Calculated properties

Q: What does DFT (PBEsol) give for randomly placed Zn atoms on Co sites in CoSi2 [Fm-3m] (5.8 per 100 lattice sites, or 17% of the Co sites)?
A: The RMS atomic displacement from lattice sites is 0.10 Å and the maximum principal strain relative to the perfect crystal at equal volume, in any cell, ±2 percentage points is 0.4 %.

Task: estimate the DFT (PBEsol) result for Hf randomly substituted for Al in copper dialuminide (CuAl2) [I4/mcm, #140] (Al-site fraction 18%, overall site fraction 11.9/100).
Answer: RMS atomic displacement from lattice sites 0.25 Å and maximum principal strain relative to the perfect crystal at equal volume, in any cell, ±2 percentage points 2.0 %